Calculated properties

PBEsol predicts that WZ AlAs (-3.6% strain along [0001], no Poisson relaxation) has a strain energy of 14.27 meV atom⁻¹ and a uniaxial stress (+ tensile, − compressive) of -5.599 GPa.
PBEsol gives Ca2ThS4 (Cmmm) (-4.5% uniaxial strain along [001], other dimensions held) a strain energy of 18.15 meV atom⁻¹ and a uniaxial stress (+ tensile, − compressive) of -4.995 GPa.
MACE-MPA-0 (machine-learned potential) gives WP2 (Cmc21) (+2.25% shear strain between [010] and [100]) a strain energy of 2.544 meV atom⁻¹ and a tangential stress of 2.482 GPa.
PET-OMAD-S (machine-learned potential) gives CaI$_{6}$RbSb (P312, No. 149) ((0001) plane strained biaxially by +1.5%) a strain energy of 1.397 meV atom⁻¹ and a half-trace of the in-plane stress tensor (compression negative) of 0.317 GPa.
PET-OMAD-S (machine-learned potential) gives MoNbW$_{8}$ (P$\bar{1}$, No. 2) ((001) plane strained biaxially by -3%) a strain energy of 40.68 meV atom⁻¹ and a half-trace of the in-plane stress tensor (compression negative) of -14.34 GPa.
SevenNet-0 (machine-learned potential) gives Br$_{6}$MgSn (R$\bar{3}$, No. 148) (under biaxial strain of +3% in the (0001) plane, other dimensions fixed) a strain energy of 5.273 meV atom⁻¹ and a half-trace of the in-plane stress tensor (compression negative) of 0.689 GPa.
r2SCAN gives B3 BeTe (strained +4.5% in shear between [110] and [001]) a strain energy of 7.483 meV atom⁻¹ and a tangential stress of 2.354 GPa.
BLYP+D3 gives hexagonal HgO (under biaxial strain of +4.5% in the (11$\bar{2}$0) plane, other dimensions fixed) a strain energy of 34.82 meV atom⁻¹ and a half-trace of the in-plane stress tensor (compression negative) of 6.964 GPa.
r2SCAN predicts that MoN$_{2}$ (P6$_{3}$/mmc, No. 194) (uniaxially strained by +2.4% along [11$\bar{2}$0]) has a strain energy of 7.136 meV atom⁻¹ and a uniaxial stress (+ tensile, − compressive) of 10.08 GPa.
MACE-MPA-0+D3(BJ) (machine-learned potential) gives Ca2AsPS6 (R3) (-0.5% biaxial strain in the (0001) plane) a strain energy of 0.303 meV atom⁻¹ and a half-trace of the in-plane stress tensor (compression negative) of -0.427 GPa.
LDA gives AgAlCd$_{2}$Te$_{4}$ (I$\bar{4}$2m, No. 121) ((001) plane strained biaxially by -1.5%) a strain energy of 2.275 meV atom⁻¹ and a half-trace of the in-plane stress tensor (compression negative) of -0.768 GPa.
GFN1-xTB (tight binding) gives AsB$_{5}$P$_{3}$Sb (R3m, No. 160) (strained +3.6% in shear between [1$\bar{1}$00] and [0001]) a strain energy of 5.311 meV atom⁻¹ and a tangential stress of 3.573 GPa.
SevenNet-l3i5 (machine-learned potential) predicts that BCl$_{2}$KO$_{3}$Zn$_{2}$ (R32, No. 155) ((0001) plane strained biaxially by +1.5%) has a strain energy of 2.908 meV atom⁻¹ and a half-trace of the in-plane stress tensor (compression negative) of 1.448 GPa.
PET-OMAD-S (machine-learned potential) gives Al$_{2}$CO (P$\bar{4}$m2, No. 115) ((001) plane strained biaxially by -1%) a strain energy of 0.874 meV atom⁻¹ and a half-trace of the in-plane stress tensor (compression negative) of -1.398 GPa.
BEEF-vdW predicts that HfPtS$_{8}$Sn$_{2}$ (C2/m, No. 12) ((100) plane strained biaxially by -3%) has a strain energy of 9.787 meV atom⁻¹ and a half-trace of the in-plane stress tensor (compression negative) of -2.337 GPa.
vdW-DF3-opt1 predicts that 2H-S$_{2}$W (P6$_{3}$/mmc, No. 194) (under biaxial strain of +2% in the (0001) plane, other dimensions fixed) has a strain energy of 12.18 meV atom⁻¹ and a half-trace of the in-plane stress tensor (compression negative) of 5.564 GPa.
MS0 gives Ga2S2Te (I41md) (+1.5% biaxial strain in the (110) plane, other dimensions held) a strain energy of 2.084 meV atom⁻¹ and a half-trace of the in-plane stress tensor (compression negative) of 0.994 GPa.
rVV10 gives galena (PbS) (uniaxially strained by +1.5% along [110]) a strain energy of 1.155 meV atom⁻¹ and a uniaxial stress (+ tensile, − compressive) of 0.904 GPa.
HSE06 gives MgHg3S2Te2 (R3m) (+2% biaxial strain in the (0001) plane, other dimensions held) a strain energy of 7.481 meV atom⁻¹ and a half-trace of the in-plane stress tensor (compression negative) of 1.906 GPa.
PET-OMAD-S (machine-learned potential) gives AgNi$_{4}$Zr (F$\bar{4}$3m, No. 216) ((001) plane strained biaxially by +2.4%) a strain energy of 12.53 meV atom⁻¹ and a half-trace of the in-plane stress tensor (compression negative) of 6.299 GPa.
r2SCAN+rVV10 predicts that Ge$_{5}$Si$_{3}$Sn$_{2}$ (R3m, No. 160) (strained +2.25% in shear between [0001] and [1$\bar{1}$00]) has a strain energy of 1.608 meV atom⁻¹ and a tangential stress of 0.955 GPa.
r2SCAN gives BaAl2O4 (P6322) (+1.5% uniaxial strain along [1-100]) a strain energy of 1.164 meV atom⁻¹ and a uniaxial stress (+ tensile, − compressive) of 1.658 GPa.
SCAN gives BaN$_{2}$Si (I$\bar{4}$2d, No. 122) (under biaxial strain of +2.4% in the (110) plane, other dimensions fixed) a strain energy of 14.77 meV atom⁻¹ and a half-trace of the in-plane stress tensor (compression negative) of 6.704 GPa.
MACE-MPA-0 (machine-learned potential) gives GaHfMgZn (Pmmm, No. 47) ((010) plane strained biaxially by +0.75%) a strain energy of 0.845 meV atom⁻¹ and a half-trace of the in-plane stress tensor (compression negative) of 0.994 GPa.